First-principles data

| formula | symmetry | functional | remark | magnetization M [μB per atom] |
|---|---|---|---|---|
| Zn16Se15Br | Cm | r2SCANh | - | 0.00 |
| Tb2Ir2In | C2/c | r2SCAN | 4f moments left out | 0.00 |
| Rh2CdGe | P4/mmm | r2SCAN | - | 0.00 |
| HfCo3B2 | P6/mmm | r2SCAN+rVV10 | - | 0.00 |
| Er5Pt2Bi | I4/mcm | r2SCAN+rVV10 | 4f moments left out | 0.00 |
| Ca3PdCu | P2_1/m | r2SCAN+rVV10 | - | 0.00 |
| Cs2MgFe(CN)6 | Fm-3m | r2SCAN+rVV10 | - | 0.00 |
| LiAgAl2Se4 | I-4 | r2SCAN | - | 0.00 |